Computed values

compound	space group	case	functional	remark	distance between the V-Al neighbours that the load stretches most (at 12.5% tensile strain) [Å]	distance between the V-Al neighbours that the load stretches most (at 15% tensile strain) [Å]
vanadium trialuminide	I4/mmm	D022 structure, in tension along [001], other stresses relaxed	DFT (r2SCAN)	run without spin, though a magnetic state lies lower at the highest stress	2.965	3.004